- tetragonal potassium sodium rhodium arsenide KNaRh<sub>4</sub>As<sub>4</sub> (P4/mmm, tetragonal): DFT (r2SCAN) incompressibility 54 GPa
- Li2TcBr6 (R-3): PBEsol+DMFT at 600 K, paramagnetic highest DMFT-calculated instantaneous local moment along the quantization axis 3.06 μ_B, largest long-lived local moment along one axis in paramagnetic DMFT 2.8 μ_B
- DyIrCuGe2 (P4/nmm): DFT (PBE) mass per unit volume 10.47 g/cm^3, E<sub>hull</sub> (compound itself excluded from the hull) 40 meV atom⁻¹, electronic density of states at the Fermi level N(E<sub>F</sub>) 0.45 per eV per atom
- K2ZnMnF6 (Fm-3m): DFT (r2SCAN) V/N 13.9 Å^3/atom
- monoclinic CsBiSiS<sub>4</sub> (P2<sub>1</sub>/c, monoclinic): DD-RSH-CAM with spin-orbit coupling calculated E<sub>g</sub>^dir − E<sub>g</sub> (DD-RSH-CAM) 0.07 eV
- tetragonal Ti<sub>4</sub>MoSiB<sub>2</sub> (I4/mcm, tetragonal): DFT (r2SCAN) formation energy per atom -0.75 eV/atom
- monoclinic beryllium gallium sulfide BeGa<sub>2</sub>S<sub>4</sub> (Pc, monoclinic): DFT (r2SCAN) formation energy per atom -0.94 eV/atom
- tetragonal sodium lithium beryllium chloride NaLiBeCl<sub>4</sub> (I-4, tetragonal): DFT (PBE) formation energy per atom -1.70 eV/atom
- orthorhombic potassium copper fluoride K<sub>2</sub>CuF<sub>5</sub> (Pnma, orthorhombic): DFT (r2SCAN) V/N 14.3 Å^3/atom
- orthorhombic ordered Hg<sub>0.5</sub>Cd<sub>0.5</sub>Te (Pmc2<sub>1</sub>, orthorhombic): r²SCAN+rVV10 incompressibility 43 GPa
- LiNiSi2O6 (C2/c): r²SCAN+U formation energy per atom -2.43 eV/atom
- orthorhombic Ba-Mg-Pt compound BaMg<sub>2</sub>Pt (Cmcm, orthorhombic): DFT (PBE) V/N 27.1 Å^3/atom
- tetragonal Mg<sub>9</sub>S<sub>8</sub>F<sub>2</sub> (P-4m2, tetragonal): DFT (PBE) mass per unit volume 2.49 g/cm^3, E<sub>hull</sub> (compound itself excluded from the hull) 39 meV atom⁻¹, cohesive energy E<sub>c</sub> 3.85 eV/atom
- elpasolite Cs<sub>2</sub>LiLaBr<sub>6</sub>: r²SCAN+rVV10 formation energy per atom -2.11 eV/atom
- cesium manganese chromium sulfide (CsMnCrS₂) (Cccm, orthorhombic): DFT (r2SCAN) formation energy per atom -1.11 eV/atom
- orthorhombic Eu-Rh-Pt compound EuRhPt (Imma, orthorhombic): DFT (r2SCAN) magnetic moment 2.23 μ_B/atom